Computed values

We ran HISS on a Si dangling bond back-bonded to two Si atoms and one O atom near the interface of a Si(001)/SiO₂/La-doped HfO₂ stack (0.5 Å into the Si from interface 1, the upper (001) face of Si against SiO2) (remark: one site in one model; the same calculation in HSE06 failed its lab check) and found that its effective U for charge state 0 is 1.13 eV. We ran r2SCAN+rVV10 with PBEsol's Born charges and ε∞ on hafnium-alloyed rutile TiO₂ containing 3 Hf in place of Ti per 8 formula units (one quasi-random cell, stress-free, space group Imm2, the ideal rutile cell's axes a ≤ b, single domain at 0 K and fixed strain) (remark: this method missed its lab check; the cell is polar, so this may be a frozen ferroelectric's response; undoped rutile TiO2 comes out much too soft) and found that its ⟨εs⟩ is 64.9, its εs along a is 58.5, its b-axis static k value is 58.5 and its static k value in the c direction is 77.7.